First-principles data

[HSE06 ΔSCF on r2SCAN+rVV10 geometries] monoclinic HfO2(-111) hydroxylated to 2.3 bridged and 2.3 terminal OH groups/nm², surface Hf atom (bonded to 6 O, and to O of the adsorbate; 1.6 Å below the adsorbate-free surface's top heavy atom; one of 2 alike) beside intact adsorbed RuO4, coverage 0.76 per nm² (remark: its lab check passed, but had no case like this; its calibration, in a metal, may not carry over; less sure for a transition metal in a compound): Hf 4f7/2 core-level binding energy (CLBE, from the surface's pre-adsorption vacuum level, aligned to one measured peak) = 21.29 eV